Computed values

Ba4Hf3TiO12 in Amm2
functional: r²SCAN
most intense Raman peak: 555 cm^-1
area percentage of the strongest Raman peak: 40
scattering efficiency of the strongest Raman line: 250 ×10⁻⁹ per cm per sr
total Raman scattering efficiency S: 610 ×10⁻⁹ per cm per sr
average electronic dielectric constant: 4.48

MoO2Cl2·H2O in Pmn21
functional: r²SCAN+rVV10 and r²SCAN
most intense Raman peak: 771 cm^-1
area percentage of the strongest Raman peak: 48
scattering efficiency of the strongest Raman line: 2600 ×10⁻⁹ per cm per sr
total Raman scattering efficiency S: 5400 ×10⁻⁹ per cm per sr
average electronic dielectric constant: 3.57

silicon diselenide in I-42d
functional: r²SCAN+rVV10 and r²SCAN
most intense Raman peak: 189 cm^-1
area percentage of the strongest Raman peak: 60
scattering efficiency of the strongest Raman line: 2200 ×10⁻⁹ per cm per sr
total Raman scattering efficiency S: 3700 ×10⁻⁹ per cm per sr
average electronic dielectric constant: 5.98

BaPb2BrF5 in P4/nmm
functional: r²SCAN
most intense Raman peak: 354 cm^-1
area percentage of the strongest Raman peak: 28
scattering efficiency of the strongest Raman line: 72 ×10⁻⁹ per cm per sr
total Raman scattering efficiency S: 260 ×10⁻⁹ per cm per sr
average electronic dielectric constant: 3.53

rubidium bismuth sulfide RbBiS2 in R-3m
functional: r²SCAN+rVV10 and r²SCAN
most intense Raman peak: 257 cm^-1
area percentage of the strongest Raman peak: 78
scattering efficiency of the strongest Raman line: 390 ×10⁻⁹ per cm per sr
total Raman scattering efficiency S: 500 ×10⁻⁹ per cm per sr
average electronic dielectric constant: 6.88

Sr5(AsO4)3F in P63/m
functional: r²SCAN
most intense Raman peak: 832 cm^-1
area percentage of the strongest Raman peak: 29
scattering efficiency of the strongest Raman line: 77 ×10⁻⁹ per cm per sr
total Raman scattering efficiency S: 270 ×10⁻⁹ per cm per sr
average electronic dielectric constant: 2.86

defect chalcopyrite zinc indium telluride
functional: r²SCAN+rVV10 and r²SCAN
most intense Raman peak: 101 cm^-1
area percentage of the strongest Raman peak: 50
scattering efficiency of the strongest Raman line: 13000 ×10⁻⁹ per cm per sr
total Raman scattering efficiency S: 27000 ×10⁻⁹ per cm per sr
average electronic dielectric constant: 8.73

lanthanum yttrium scandium selenide LaY2ScSe6 in R3
functional: r²SCAN+rVV10 and r²SCAN
most intense Raman peak: 79 cm^-1
area percentage of the strongest Raman peak: 25
scattering efficiency of the strongest Raman line: 750 ×10⁻⁹ per cm per sr
total Raman scattering efficiency S: 3000 ×10⁻⁹ per cm per sr
average electronic dielectric constant: 6.79